First-principles data

DFT (PBEsol) predicts that rhombohedral BaPt₂CuGa₄ (R-3m, No. 166) (remark: without LO-TO splitting) has a highest-frequency Γ mode without LO–TO splitting of 188 1/cm.